(010)-oriented monoclinic BaAuSbTe$_3$ surface (P2$_1$/m, No. 11), 6.7 Å slab
functional: DFT (r2SCAN)
IP: 4.39 eV

Au2Ag3Zn6 (C2/m), (100) surface, 12.5 Å film
functional: WC
average DOS within approximately ±0.2 eV of the Fermi level: 0.281 states/eV per atom

monoclinic NaMn$_3$O$_6$ (C2/m, No. 12), S replacing O (SO) (site 1 of 2), 1 out of 18
functional: hybrid DFT (HSE06)
theoretical largest spacing between adjacent energy levels near the Fermi level: 0.989 eV
theoretical HOMO-LUMO energy gap ΔE$_{HL}$: 0.000 eV
net spin magnetisation per cell: 24 μB
max. atomic spin moment m$_s$: 2.956 μB

(010)-oriented monoclinic CdZnSeTe surface (Cc, No. 9), 4.3 Å slab
functional: PET-OMAD-S (machine-learned potential)
specific surface energy: 0.26 J/m^2

(010)-oriented monoclinic Ba$_3$Ag$_4$Sn$_2$ surface (C2/m, No. 12), 4.8 Å slab
functional: hybrid DFT (HSE06)
work function: 2.73 eV

MoO$_3$-II (P2$_1$/m, No. 11), Bi replacing Mo (BiMo), 1 out of 8
functional: DFT (LDA)
net spin magnetisation per cell: 1 μB
max. atomic spin moment m$_s$: 0.627 μB

Fe4Zn3, (001) film, about 10 Å thick ({100} on the underlying cubic axes), with Hg for the outermost Zn
functional: DFT (PBEsol)
theoretical energy band gap: 0.00 eV

orthorhombic Ga$_4$P$_2$AsSb (P222$_1$, No. 17), Sn replacing As (SnAs), 1 out of 4
functional: TM
remark: doubtful
net spin magnetisation per cell: 0.252 μB
max. atomic spin moment m$_s$: 0.056 μB

Ru2CuAl3 (P4/nmm), (100) surface, 4.2 Å film
functional: v2-sregTM
average DOS within approximately ±0.2 eV of the Fermi level: 0.692 states/eV per atom

cubic ZrFeNi$_4$ (F-43m, No. 216)
functional: DFT (LDA)
magnetic moment: 0.62 μB per atom

Al2SbP (P-4m2)
functional: hybrid DFT (HSE06)
bulk elastic modulus: 71 GPa

(101)-oriented tetragonal Ba$_3$Lu$_2$O$_6$ surface (I4/mmm, No. 139), 4.2 Å slab
functional: hybrid DFT (HSE06)
theoretical energy band gap: 3.57 eV